Task: estimate the r2SCAN result for MgAgZn (I4mm).
Answer: density 6.516 g/cm3, average nearest-neighbor distance 2.768 Å, unit cell dimension a 3.336 Å, c-axis lattice parameter 9.045 Å and mean distance between the silver site and the 14 closest atoms 2.980 Å

Q: What does r2SCAN give for Eu3MgSe2Te2 (R3m)?
A: The average volume per atom is 29 Å^3/atom.

Task: estimate the HSE06 result for Pb3Sn3SeS5 (Cm) (+1.5% biaxial strain in the (100) plane).
Answer: average volume per atom 28 Å^3/atom

Task: estimate the M11-L result for HgZn2Te3 (P3m1).
Answer: calculated minimum direct energy gap 1.524 eV

Task: estimate the MN12-SX result for NaTlSeTe (I2_12_12_1).
Answer: calculated minimum direct energy gap 1.372 eV

Task: estimate the GFN1-xTB (tight binding) result for molybdenum tungsten selenide (MoWSe6) (C2/m).
Answer: transverse wave speed cT in a polycrystalline solid 2.491 km s⁻¹ and Debye temperature (elastic) 300.2 K

Task: estimate the HSE06 result for rubidium manganese iodide (Rb2MnI4) (I4/mmm) (-2.25% biaxial strain in the (001) plane).
Answer: average volume per atom 43 Å^3/atom

Task: estimate the PET-OMAD-S (machine-learned potential) result for Al2B4N3P3 (C222).
Answer: E_form -0.5 eV per atom

Q: What does HSE06 give for barium palladium phosphide (BaPdP) (P6_3/mmc)?
A: The lowest optical phonon frequency at Γ (imaginary shown as negative) is 64.56 cm^-1.

Task: estimate the PET-OMAD-S (machine-learned potential) result for Ge13C (I-4m2).
Answer: E_form 0.2 eV per atom

Q: What does HISS give for HfNb2O7 (Pa-3) (on the lattice of HfV2O7)?
A: The calculated bandgap is 6.3 eV.

Q: What does SCAN+rVV10 give for lanthanum vanadate (P4/nbm) (at 1.5 GPa)?
A: The ΔH relative to I41/amd is 35.32 meV/atom.